Calculations on an O vacancy close to the interface between SiO2 and the underlying Si3N4 (within a-SiO2, 4.1 Å beyond interface 2, first shell of 2 Si) with HISS (remark: one site in one model; shallow levels aren't counted; includes a wider rearrangement of the stack) yield a stable charge state at the VBM of amorphous Si3N4 of 2 e and a thermodynamically stable charge state for EF at the a-Si3N4 CBM of -2 e.